Computed values

crystal & symmetry & system & functional & remark & result & expt. \\
\hline
CdSiNCl & P3m1 & - & DFT (LDA) & - & lowest zone-center optical phonon frequency (negative if imaginary) -111.9 cm^-1 & - \\
WHfS$_{4}$ & P$\bar{6}$m2, No. 187 & +1.6% (0001) biaxial strain & rev-vdW-DF2 & - & lattice parameter a 3.390 Å; cell parameter along the c axis 12.23 Å; mass density 6.694 g/cm³; mean nearest-neighbor separation 2.498 Å; smallest first-neighbour distance of tungsten 2.469 Å; longest center-to-vertex distance in the W coordination polyhedron 2.469 Å & - \\
ordered MoS$_{0.25}$Se$_{1.75}$ & P3m1, No. 156 & +2% (0001) biaxial strain & r2SCAN+D3(BJ) & - & atomic volume 20.8 Å³ per atom & - \\
Pb$_{3}$Hf$_{3}$Al$_{2}$C$_{2}$ & P$\bar{4}$m2, No. 115 & - & DFT (PBE) & - & atomic volume 22.4 Å³ per atom & - \\
CdHgAsF & R3m & - & DFT (PBEsol) & - & N(E) within ~0.2 eV of E$_{F}$ 0.261 states/eV per atom; mean Fermi velocity ⟨v$_{F}$⟩ 4.170 10⁵ m/s & - \\
3C-carborundum & F$\bar{4}$3m, No. 216 & -2% (001) biaxial strain & GW (G0W0 from PBE) & - & theoretical direct band gap 5.596 eV & unstrained SiC (3C, F-43m): smallest direct gap 6.0 eV (298 K) \\
Sr$_{2}$BiTaO$_{6}$ & Pmm2, No. 25 & at 4 GPa & vdW-DF2 & doubtful & hole eff. mass (directional harmonic avg.) 1.106 m_e & - \\
La4Ni3O8 & I4/mmm & +2% biaxial strain in the (001) plane & revPBE & doubtful & N(E) within ~0.4 eV of E$_{F}$ 0.330 states/eV per atom; electron spin polarization in an energy window around E$_{F}$ -56.02 % & - \\
Ga$_{5}$AlN$_{6}$ & Cm, No. 8 & at 7.5 GPa & BLYP+D3(BJ) & - & atomic volume 11.1 Å³ per atom & - \\
ordered Ga$_{0.5}$Al$_{0.5}$Sb & Pm, No. 6 & +1.6% strain along [010], no Poisson relaxation & DFT (PBEsol) & doubtful: the gap is so narrow that the bands may be inverted & electron effective mass m* 0.03 m_e & - \\
Pb$_{3}$HfSn$_{2}$S$_{9}$ & Cmmm, No. 65 & - & DFT (PBE) & - & theoretical electronic band gap 0.00 eV & - \\
SnSi$_{2}$O$_{6}$ & C2/c, No. 15 & +1% (100) biaxial strain & DFT (PBEsol) & - & lattice parameter a 9.687 Å; b lattice parameter 9.031 Å; cell parameter along the c axis 5.431 Å; mass density 4.027 g/cm³; mean nearest-neighbor separation 1.670 Å; smallest first-neighbour distance of oxygen 1.609 Å & - \\